DFT results

Calculations on K2WBr3Cl3 (Fmm2) with r²SCAN (remark: doubtful: it includes the strain energy of another functional's geometry) yield an excess enthalpy over a mechanical mixture of Fm-3m K2WCl6 and Fm-3m K2WBr6 of 4.376 meV/atom.